Compound  Space group  System  Theory  Remark  Result
C11b AlCr2  I4/mmm, #139  Na_{Cr} defect, substituted fraction x = 1/18  DFT (r2SCAN)  -  unit cell dimension a 2.951 Å; c-axis length 8.714 Å; ⟨d⟩ from the doped site to its 4 NNs 2.555 Å; ΔV_atom/V_atom 2.460 %
SrMg4Ga2  Cmmm  (100) surface, 11.3 Å film  DFT (r2SCAN)  -  surface energy γ 0.92 J m⁻²
CaPdMnGe2  I-4m2  (100) surface, 6.2 Å film  DFT (PBEsol)  -  total magnetic moment per atom 0.65 μB per atom
chalcopyrite magnesium silicon diphosphide  I-42d, #122  Sb_{Mg} defect, substituted fraction x = 1/16  DFT (r2SCAN)  doubtful: the moment doesn't fit the electron count, so bands are partly filled on this k-mesh  total magnetic moment per cell 0.750 Bohr magnetons; largest local spin magnetic moment μ_spin 0.176 Bohr magnetons
TaLaN2O  Pmc21, #26  Zr_{La} defect (8-fold site), substituted fraction x = 1/8  r2SCAN+D3(BJ)  -  substitutional energy 1.53 eV
GaNaGeS4  I-4, #82  Si_{Ge} defect, substituted fraction x = 1/4  DD-r2SCANH  -  calculated largest energy gap near the Fermi level 4.878 eV; calculated ε(lowest unoccupied) − ε(highest occupied) 4.878 eV
Ti2Te2P  R-3m  -  r2SCAN+D3(BJ)  -  formation energy per atom -1.05 eV atom⁻¹
PtLaAs  P63/mmc, #194  Ge_{As} defect, substituted fraction x = 1/12  vdW-DF-cx  -  near-Fermi-level density of states (DOS, window half-width ≈ 0.4 eV) 0.315 states/eV per atom
ReMo3S4Se4  Pmm2, #25  -  r2SCAN+D3(BJ)  -  unit cell dimension a 3.213 Å; lattice parameter b 12.69 Å; c-axis length 5.636 Å
Bi4Pt2Rb3Cs  Amm2, #38  -  hybrid DFT (HSE06)  -  calculated band gap Eg 0.82 eV
MnFe2Al  Fm-3m  V substituting for Mn, 1 in 8  DFT (r2SCAN)  not the ground state; doubtful  near-Fermi-level density of states (DOS, window half-width ≈ 0.4 eV) 0.949 states/eV per atom; spin polarization near EF -47.16 %; total magnetic moment per cell 56.27 Bohr magnetons; largest local spin magnetic moment μ_spin 2.795 Bohr magnetons
AuAgCs3I  C2/c, #15  -  hybrid DFT (HSE06)  -  mixing energy relative to Cs3Au2I and Cs3Ag2I in the C2/c structure 1.161 meV per atom
BaCaZn  C2/m  (010) surface, 8.9 Å film  DFT (r2SCAN)  -  average nearest-neighbor distance ⟨dNN⟩ 3.021 Å; extent of the slab's atomic coordinates along the surface normal 7.256 Å; shortest interatomic contact 2.459 Å
Pt2YBa  P4/mmm, #123  (110) slab, 5.0 Å slab  HSE12  -  calculated band gap Eg 0.00 eV
PtZrHfTe6  P3m1, #156  -  MS0  -  near-Fermi-level density of states (DOS, window half-width ≈ 0.4 eV) 0.263 states/eV per atom
Cu2NiMn  I-4m2, #119  (100) slab, 7.2 Å slab  r2SCAN+rVV10  -  near-Fermi-level density of states (DOS, window half-width ≈ 0.2 eV) 0.387 states/eV per atom; spin polarization near EF -17.01 %; largest local spin magnetic moment μ_spin 4.197 Bohr magnetons
Mg2Rh6C  Fm-3m  P substituting for C, 1 in 4  AM05  -  near-Fermi-level density of states (DOS, window half-width ≈ 0.4 eV) 0.817 states/eV per atom
Hg6SSe5  C2, #5  I_{Se} defect (site 2 of 3), substituted fraction x = 1/15  vdW-DF2  doubtful: it includes the strain energy of another functional's geometry  substitutional energy 0.23 eV
Cu2Pt3  P4/m, #83  -  DFT (PBEsol)  -  lowest q = 0 optical phonon frequency ν_opt (minus sign if imaginary) 87.98 cm^-1
trititanium aluminide  P63/mmc, #194  Al_{Ti}^{×} defect, periodic cell with 24 atoms  rev-vdW-DF2  -  calculated ε(lowest unoccupied) − ε(highest occupied) 0.000 eV
PdTa  P4/nmm, #129  (100) slab, 4.9 Å slab  hybrid DFT (HSE06)  -  near-Fermi-level density of states (DOS, window half-width ≈ 0.2 eV) 0.617 states/eV per atom
Ta3Zr2Si4  P21/c, #14  Vac_{Ta}^{×} defect (14-fold site), periodic cell with 36 atoms  HSEsol  -  near-Fermi-level density of states (DOS, window half-width ≈ 0.4 eV) 0.282 states/eV per atom
AuPtScMg  F-43m, #216  -  hybrid DFT (HSE06)  -  near-Fermi-level density of states (DOS, window half-width ≈ 0.4 eV) 0.413 states/eV per atom
Au3Cu7  C2/m  (100) surface, 6.6 Å film  r2SCAN-L  doubtful  work function Φ 4.59 eV
Y4Ba2Se5S  C2/m, #12  -  SevenNet-l3i5 (machine-learned potential)  -  formation energy per atom -1.89 eV atom⁻¹
iridium(IV) fluoride  Fdd2, #43  -  hybrid DFT (HSE06)  -  largest local spin magnetic moment μ_spin 0.556 Bohr magnetons
Zn3La5  P4/mmm, #123  -  r2SCAN+SOC  -  near-Fermi-level density of states (DOS, window half-width ≈ 0.4 eV) 1.020 states/eV per atom
NbMo3Se4Te4  P3m1  V substituting for Mo (next to 6 Se), 1 in 9  vdW-DF-cx  doubtful: it includes the strain energy of another functional's geometry  substitutional energy -0.23 eV
Lu3TeSe2H3  R32, #155  -  SCAN+rVV10  -  mean atomic volume 16.0 A^3/atom
K2RbI3  P-3m1  neutral Rb-on-K antisite defect, 24-atom cell, from the pure elements  DFT (LDA)  -  formation enthalpy 0.00 eV
Ru5Co7  P3m1  Ni substituting for Ru (site 4 of 5), 20% Ni  BEEF-vdW  -  near-Fermi-level density of states (DOS, window half-width ≈ 0.4 eV) 1.174 states/eV per atom; spin polarization near EF -21.52 %; total magnetic moment per cell 9.616 Bohr magnetons; largest local spin magnetic moment μ_spin 1.654 Bohr magnetons
Zr2TiMoSe8  C2/m  -  DFT (LDA)  doubtful: it includes the strain energy of another functional's geometry  formation energy per atom -1.02 eV atom⁻¹